Simulation summary

DFT (PBE) gives Y2Sc3InN6 (Cm) a lattice parameter a of 17.18 Å, a unit-cell edge length b of 3.321 Å and a c of 5.716 Å. PET-OMAD-S (machine-learned potential) predicts that YIn2Ga3N6 (P31m) has a ΔEf of -0.5 eV per atom. rVV10 predicts that a freestanding sheet of FeMnP2Te6 (R3) (1 layer thick) has a ΔEf of 0.1 eV per atom. PET-OMat-S (machine-learned potential) predicts that Nb2FeAlBa4O12 (Amm2) (remark: doubtful) has a V/N of 14 Å³/atom. DFT (PBE) predicts that AgCa2Ge(010) surface (Amm2) (5.8-Å-thick slab) has a calculated band gap of 0.0 eV. HSE06 hybrid DFT gives a neutral N vacancy in Si2N2O (Cmc21) (40-atom cell) a calculated widest gap in the density of states around EF of 2.015 eV, a calculated HOMO-LUMO gap of 1.885 eV, a net spin magnetization integrated over the cell of 1 μB and a maximum local spin moment of 0.183 μB. SevenNet-0 (machine-learned potential) predicts that zinc-blende indium monoantimonide(110) surface (F-43m) (6.9-Å-thick slab) has a surface energy γ of 0.3 J/m2. DFT (PBE) gives the (100) surface of IrO2 (P42/mnm) (11.2 Å film) a density of states within about 0.2 eV of the Fermi energy of 0.795 states/eV per atom. DFT (PBEsol) predicts that a film with its surfaces parallel to the (100) planes of GaMnNi2 (~8 Å slab cut parallel to the {110} planes of the tetragonal parent structure) has a lattice parameter a of 3.731 Å, a unit-cell edge length b of 6.663 Å, a mean nearest-neighbour distance of 2.441 Å and a height difference Δz between the highest and lowest atoms of 5.781 Å. r2SCAN meta-GGA predicts that Zn3LaO4 (P-43m) has a density of states within about 0.4 eV of the Fermi energy of 0.133 states/eV per atom and a formation energy referenced to the F-43m phases of ZnO and LaO of 20.84 meV/atom. SevenNet-l3i5 (machine-learned potential) gives copper(110) surface (Fm-3m) (6.2-Å-thick slab) a surface energy γ of 1.6 J/m2. Experiment gives Cu (Fm-3m) a mean surface energy of 1.67 J/m². PET-OMAD-S (machine-learned potential) predicts that a neutral vacant As site (VAs) (next to 6 Al) in Al2ScAs3 (P-6m2) (pure-element reservoirs, 24-atom supercell) has a defect formation enthalpy ΔHf of 1.7 eV. MACE-MPA-0 (machine-learned potential) gives a neutral vacant Ta site (VTa) in WTaSe4 (P-6m2) (pure-element reservoirs, 24-atom supercell) (remark: doubtful: it includes the strain energy of another functional's geometry) a defect formation enthalpy ΔHf of 3.7 eV. PBE+D3(BJ) predicts that ScSbSeTe2 (R3m) has a V/N of 28 Å³/atom. DFT-LDA gives ordered Ga0.5Al0.5N(110) surface (P4/mmm) (10.3-Å-thick slab) an E_vac − E_CBM of 4.1 eV. DFT (PBE) predicts that a neutral vacant Si site (VSi) in 3C-carborundum (54-atom supercell, Si-rich conditions) has a defect formation enthalpy ΔHf of 7.3 eV.